## transition state of the gas-phase ligand exchange Pt(CH3)2(cod) + AlH3 → PtH(CH3)(cod) + AlH2(CH3), singlet path, step 1 of 2; cod: 1,5-cyclooctadiene
ωB97X-D3(BJ) results
absolute value of the imaginary frequency: 126 cm⁻¹
length of the additional Pt-Al bond between the two reactants: 2.66 Å
MBO of the extra Pt–Al bond between the two reactants: 0.35
sum of Hirshfeld charges on the atoms of the first reactant: 0.29 e

## cubic SrTiO3 in Pm-3m, interstitial Cu
DD-RSH-CAM results
d$_{min}$(Cu–O), q = +3: 1.79 Å
d$_{min}$(Cu–O), q = +2: 1.90 Å
d$_{min}$(Cu–O), q = +1: 2.03 Å

## adlayer of atomic H on Al/Cu-terminated θ-CuAl2(101), supercell area of 1.41 nm²
optB88-vdW//rev-vdW-DF2 results
remark: not checked against measurements
average formation energy per adsorbate at a coverage of 0.7 nm⁻², relative to gas-phase H$_{2}$: -0.23 eV
average formation energy per adsorbate at a coverage of 4.3 nm⁻², relative to gas-phase H$_{2}$: -0.25 eV
average formation energy per adsorbate at a coverage of 6.4 nm⁻², relative to gas-phase H$_{2}$: -0.16 eV
average formation energy per adsorbate at a coverage of 21.3 nm⁻², relative to gas-phase H$_{2}$: -0.01 eV

## a free-standing (11-20) film of 6 cation layers cut from α (corundum, R-3c) Ga2O3, indexed on a 5.0 × 5.0 × 13.4 Å cell, with 2 HF taken up on each face per 39 Å² cell
one-shot HSE06 on r²SCAN+rVV10 orbitals and geometries results
remark: not checked against measurements; sensitive to the arrangement of H; the k-mesh can miss a band edge
electron affinity E$_{vac}$ − E$_{C}$ (bulk E$_{C}$, avg. of both faces): 4.38 eV

## hydroxyl-bearing (111) face of In$_{2}$O$_{3}$ (bixbyite structure) with 3.4 OH per nm² in bridging sites, band of the Hf-O stretch of O bonded to Hf and three In (mixed with the skeletal bend at In bonded to six O; one mode per cell) at the reacting site after the step O-H* + HfCl4 → O-HfCl3* + HCl, 1.8 nm² surface cell
r²SCAN+rVV10 results
remark: such values missed their lab check in r2SCAN+rVV10; the product may have lower forms
ω$_{harm}$: 694 cm⁻¹
harmonic frequency of the deuterated isotopologue (D replacing H): 703 cm⁻¹

## scission of SiF$_{4}$* into SiF$_{3}$* and F* on the (011) face of PtSi terminated by Si (axes b < a < c)
harmonic transition-state theory on r²SCAN+rVV10//rev-vdW-DF2 results
remark: the same calculation in rev-vdW-DF2 missed its lab check on barriers
log10 k$_{fwd}$ (s⁻¹) at 200 °C: 2.8
log10 k$_{fwd}$ (s⁻¹) at 300 °C: 4.4
log10 k$_{fwd}$ (s⁻¹) at 400 °C: 5.4
log10 k$_{b}$ (s⁻¹ per site, unit coverages) at 300 °C: -6.5
log10 of the reactive sticking probability at 300 °C: -8.3

## gaseous OsF3, name: osmium trifluoride
CCSD(T)//ωB97X-D3(BJ) results
remark: not checked against measurements
vertical ionisation energy (VIE): 10.37 eV
adiabatic ionisation energy: 9.77 eV
vertical first electron affinity: 2.27 eV
AEA: 2.75 eV

## Pca2₁ ZrO$_{2}$ with 6.25% Gd on cation sites and 3.12% F on anion sites, stress-free, single Zr$_{30}$Gd$_{2}$O$_{62}$F$_{2}$ special quasirandom structure, collective polarization reversal through the nonpolar tetragonal intermediate
r²SCAN+rVV10 results
remark: this method missed its lab check; real films switch at far lower fields
intrinsic coercive field from max. dE/dP along the path, forward switching: 9.0 MV/cm
E$_{c}$,int from the path's maximum slope, backward direction: 8.8 MV/cm